DFT results

Calculations on rhombohedral Cu2F [#166] with optB86b-vdW yield a calculated bandgap energy of 0.0 eV.

With r2SCAN, we obtain for tetragonal NaMnN2 [#122] (NM calculation) a calculated bandgap energy of 0.0 eV.

Calculations on trigonal lithium calcium phosphate [#159] with PBE0 yield a calculated bandgap energy of 7.8 eV.

Calculations on monoclinic silver zinc tin sulfide [#7] with HSE06 yield a calculated bandgap energy of 1.8 eV.